| Formula | Symmetry | System | Functional | E_vac − EF [eV] |
|---|---|---|---|---|
| CaCrOTe2 | C2/m | (001) surface, ending in half a plane of Te over Te and Cr | r2SCAN | 4.80 |